According to GGA-PBEsol, barium iron tantalate (space group P4/mmm, No. 123) (P = 9 GPa) has a unit-cell edge length a of 3.933 Å, a cell length c of 7.982 Å, a theoretical density of 8.169 g/cc, an average nearest-neighbor distance of 2.104 Å, a d_min(Ta–first shell) of 1.951 Å and a largest Ta–ligand distance in the first coordination shell of 1.967 Å.